Calculated properties

[DFT-r2SCAN] TiW3N4 [Pm-3m]: lattice mismatch strain on AlN(0001) (best symmetry-preserving match) = 2.1 %, smallest commensurate supercell area on AlN(0001) with strain ≤ 2% = 226 Å², in-plane strain for the best simple symmetry-conserving match to (0001)-oriented AlN = 2.1 %, misfit strain for the best simple lattice match to AlN(0001) = 2.1 %
[DFT-r2SCAN] Ta4GaC3 [P63/mmc]: lattice mismatch strain on AlN(0001) (best symmetry-preserving match) = 1.0 %, smallest commensurate supercell area on AlN(0001) with strain ≤ 2% = 8 Å², in-plane strain for the best simple symmetry-conserving match to (0001)-oriented AlN = 1.0 %, misfit strain for the best simple lattice match to AlN(0001) = 1.0 %